Calculations on the ligand transfer F* + Sn(acac)2 → acac* + SnF(acac), which hands acac to a top Sn atom (originally bonded to 6 F) on SnF<sub>4</sub>(001) surface (1.65 nm² cell) with RPBE//r2SCAN+rVV10 (remark: r2SCAN+rVV10 missed its lab check on barriers; a higher saddle may lie on the way; the saddle covers only a later part of the step; the saddle covers only part of the step) yield an E<sub>a</sub>,rev (from the adsorbed products) of 0.12 eV. Calculations on the reaction O-H* + Sn(iPr)(NMe2)3 → O-Sn(iPr)(NMe2)2* + HNMe2 (first ligand exchange) on hydroxylated rutile SnO<sub>2</sub>(110) with 4.7 terminal and 4.7 bridging OH groups per nm² (1.29 nm² cell) with rev-vdW-DF2//r2SCAN+rVV10 (remark: r2SCAN+rVV10 missed its lab check on barriers; a barrierless path may exist; a lower path may exist; other bonds change too; sensitive to the slab's thickness) yield an activation energy of the reverse reaction starting from the adsorbed products of 0.47 eV and an overall reaction barrier, maximum energy rise from any state to a subsequent state, including product desorption of 0.49 eV. Calculations on the ligand transfer Cl* + Zn(CH3)2 → CH3* + ZnCl(CH3), which hands CH3 to a top Hf atom (originally bonded to 4 O and 3 Cl) on chlorinated monoclinic HfO2(-111), with 9.2 Cl per nm² (1.31 nm² cell) with HSE06-D3(BJ)//r2SCAN+rVV10 (remark: r2SCAN+rVV10 missed its lab check on barriers; a far lower form of the product probably exists; includes the strain of a crowded layer) yield an E<sub>a</sub>,rev (from the adsorbed products) of 0.05 eV. Calculations on the etch step (*NH)SiF2(CH3) + HCl(g) → *NH2 + SiClF2(CH3)(g) (HCl breaking the last Si-N back bond) on α-cristobalite SiO2(101) with 4.9 single silanols per nm² (1.63 nm² cell) with rev-vdW-DF2//r2SCAN+rVV10 (remark: r2SCAN+rVV10 missed its lab check on barriers; a higher saddle may lie on the way; the saddle covers only a later part of the step; the saddle covers only part of the step) yield a reverse barrier height measured from the adsorbed product state of 0.52 eV. With rev-vdW-DF2//r2SCAN+rVV10, we obtain for the etch step CF3I(g) → CF2 (on 1 Al) + F (on 1 Al) + I (on 1 Al), where the CF2 is held only through its F, with no bond from its C to the surface (CF3I breaking its C-I bond) on adsorbate-free AlN(10-10) (0.93 nm² cell) (remark: not checked against measurements; a far lower form of the product probably exists) a backward activation energy E<sub>a</sub>,b of 0.55 eV. With r2SCAN meta-GGA, we obtain for an As dangling bond (back-bonded to two Ga) near the Al<sub>2</sub>O<sub>3</sub>/As-terminated GaAs(001) interface (0.7 Å into the GaAs from interface 1, the upper As-terminated (001) face of GaAs against Al2O3, total charge -1, reaction: As-H + H in a bond of the channel → bare As + H2) (remark: one path at one site in one model; the bonds that change differ from those named; the H2 is bound to the site; an end point may not be fully relaxed; more than one step, with one saddle converged; the path dips below its end; not checked against measurements) an energy of the transition state relative to the final state of 0.46 eV. With r2SCAN+rVV10, we obtain for the reaction AlCl3(g) → AlCl2* + Cl* (dissociative adsorption) at two bonded surface atoms (bare Si and bare Si) on H/Si(110) surface, H-covered everywhere but the reaction site (1.25 nm² cell) (remark: this method missed its lab check on barriers; a higher saddle may lie on the way; the saddle covers only a later part of the step; the saddle covers only part of the step) a ΔE‡_rev of 0.02 eV. Calculations on a regular Si-N bond near the interface of nitrided SiO2 on the polar faces of 4H-SiC (0.3 Å into the amorphous SiO2 from interface 1, the Si face, (0001), of 4H-SiC against nitrided SiO2, total charge 0, reaction: among the atoms of Si-N + HCl, a step that breaks Si-C and Cl-H and forms Si-Cl, Si-C and N-H) with HSE06 hybrid DFT (remark: one path at one site in one model; a more direct path may be much lower; more than one step, with one saddle converged; not checked against measurements) yield an energy of the transition state relative to the final state of 1.83 eV. With HSE06 hybrid DFT, we obtain for a Si dangling bond back-bonded to three O atoms near the SiO<sub>2</sub>/Si(001) interface (3.1 Å into the amorphous SiO2 from interface 1, total charge 0, reaction: Si• + HF → Si-F + H) (remark: one path at one site in one model; the products have a lower arrangement; not checked against measurements) an energy of the transition state relative to the final state of 1.68 eV and an energy of the final state relative to the initial state of -0.74 eV. With HSE06 hybrid DFT, we obtain for a Si dangling bond (backed by two Si and one Ge, a centre of the Pb family) near the interface of SiO<sub>2</sub> on fully strained Si<sub>0.75</sub>Ge<sub>0.25</sub>(001) (a<sub>∥</sub> = a_Si) (0.9 Å into the Si0.75Ge0.25 from interface 1, total charge 0, reaction: Si-H + H2S → Si-SH + H2) (remark: one path at one site in one model; the products have a lower arrangement; not checked against measurements) an energy of the transition state relative to the final state of 1.16 eV. Calculations on Si dangling bond back-bonded to two Si and one O near the HfSiO<sub>4</sub>/Si(001) interface (0.7 Å into the Si from interface 1, the upper (001) face of Si against HfSiO4, total charge -1, reaction: Si-H → H in one of that atom's back bonds) with HISS (remark: one path at one site in one model; the end is hardly a minimum; a carrier stays in the bands, so the reacting atoms have another charge; the same calculation in HSE06 missed its lab check) yield an energy of the transition state relative to the final state of 0.07 eV and an energy of the final state relative to the initial state of 2.15 eV. Calculations on the etch step *InF + F2(g) → *InF-F + F (on 1 P), where F is shared with In (F2 splitting its F-F bond; once the site has reacted with 1 F2) on adsorbate-free InP(110) (1.47 nm² cell) with r2SCAN+rVV10 (remark: not checked against measurements; a barrierless path may exist; a higher saddle may lie on the way; a lower path may exist; the saddle covers only a later part of the step; the saddle covers only part of the step) yield an activation barrier in the reverse direction of 0.11 eV. Calculations on V_O near the HfO<sub>2</sub>/Si(001) interface (2.7 Å into the amorphous HfO2 from interface 1, the upper (001) face of Si against HfO2, total charge +2, reaction: H in the O vacancy + H on a nearby anion → the vacancy + H2) with HISS (remark: one path at one site in one model; the vacancy has moved by the end; not checked against measurements) yield an energy of the transition state relative to the final state of 1.71 eV and an energy of the final state relative to the initial state of -0.63 eV. Calculations on V_O defect in the interface region of a-HfO<sub>2</sub> on a-SiO<sub>2</sub> (5.6 Å into the amorphous HfO2 from interface 2, total charge +1, reaction: H in the O vacancy → the vacancy + H on a nearby anion) with HISS (remark: one path at one site in one model; the products have a lower arrangement; not checked against measurements) yield an energy of the transition state relative to the final state of 0.65 eV and an energy of the final state relative to the initial state of 2.75 eV. Calculations on the ligand transfer F* + SiCl4 → Cl* + SiFCl3, which hands Cl to a top Ga atom (originally bonded to 5 F; already with 1 Cl in place of as many F) on GaF<sub>3</sub>(01-12) at its fivefold site (2.01 nm² cell) with r2SCAN+rVV10 (remark: this method missed its lab check on barriers; a higher saddle may lie on the way; other bonds change too; the saddle covers only a later part of the step; the saddle covers only part of the step) yield an E<sub>a</sub>,rev (from the adsorbed products) of 0.45 eV. With LC-ωPBE, we obtain for an In dangling bond (backed by two As and two O) near the Al<sub>2</sub>O<sub>3</sub>/In-terminated InAs(001) interface (1.0 Å into the InAs from interface 1, the upper cation-terminated (001) face of InAs against Al2O3, total charge 0, reaction: In• + HF → In-F + H) (remark: one path at one site in one model; the released atom ends up bonded, not free; an end point may not be fully relaxed; may include a change elsewhere in the stack; a carrier stays in the bands, so the reacting atoms have another charge; not checked against measurements) an energy of the transition state relative to the final state of 0.48 eV. Calculations on a normal Al–O bond near the Al<sub>2</sub>SiO<sub>5</sub>/GaN interface on the (0001) face (1.4 Å into the amorphous Al2SiO5 from interface 1, the Ga face, (0001), of GaN against Al2SiO5, total charge 0, reaction: among the atoms of Al-O + HF, a step that breaks O-H, O-Al, O-Al, Al-F, Al-O and Al-F and forms O-H, Al-O, Al-F and Al-O) with RPBE (remark: one path at one site in one model; a more direct path may be much lower; an end point may not be fully relaxed; more than one step, with one saddle converged; the path dips below its end; not checked against measurements) yield an energy of the transition state relative to the final state of 0.61 eV. With r2SCAN meta-GGA, we obtain for the •Ge≡Ge3 defect near the GeO<sub>2</sub>/Ge(001) interface (0.9 Å into the Ge from interface 1, total charge 0, reaction: Ge-Cl + H2O → Ge-OH + HCl) (remark: one path at one site in one model; the products have a lower arrangement; not checked against measurements) an energy of the transition state relative to the final state of 0.21 eV and an energy of the final state relative to the initial state of 0.75 eV. Calculations on the reaction NH2* + HCOOH → O2CH* + NH3 (surface group's replacement) on GaN(10-10), with one NH2 on each top Ga and one H on each top N (0.99 nm² cell) with RPBE//r2SCAN+rVV10 (remark: not checked against measurements; a barrierless path may exist; a higher saddle may lie on the way; the saddle covers only a later part of the step; the saddle covers only part of the step) yield an E<sub>a</sub>,rev (from adsorbed products) of 0.75 eV. Calculations on the etch step (*NH)(*O)Si(OH)2 + H2O(g) + H2O(g) → (*NH)Si(OH)3 + *OH + H2O(g) (H2O breaking the Si-O back bond, with a second H2O as the proton's relay; once the site has reacted with 1 H2O) on a-Si<sub>2</sub>N<sub>2</sub>O slab carrying 1.7 NH<sub>2</sub>, 3.4 OH and 3.4 NH per nm² of surface (at the Si that starts bonded to O at 1.62, O at 1.63, O at 1.66 and N at 1.71 Å, whose 1.66 Å bond breaks, 1.18 nm² cell) with RPBE//r2SCAN+rVV10 (remark: r2SCAN+rVV10 missed its lab check on barriers; a higher saddle may lie on the way; its edge-sharing tetrahedra may be unusually reactive; one patch of a glass that a learned potential made; one site of one small amorphous model; the saddle covers only a later part of the step; the saddle covers only part of the step; the surface is metastable, as it has a lower form) yield a reverse barrier height measured from the adsorbed product state of 1.26 eV. With RPBE//r2SCAN+rVV10, we obtain for the ligand transfer F* + AlCl(CH3)2 → CH3* + AlFCl(CH3), which hands CH3 to a top In atom (originally bonded to 6 F; already with 1 CH3 in place of as many F) on InF<sub>3</sub>(01-12) surface (1.17 nm² cell) (remark: r2SCAN+rVV10 missed its lab check on barriers; a higher saddle may lie on the way; a lower path may exist; other bonds change too; the barrier may be largely the molecule's release from another site) an E<sub>a</sub>,rev (from the adsorbed products) of 2.11 eV and an overall activation energy with desorption included, taken as the largest climb from any state to a later one of 3.26 eV.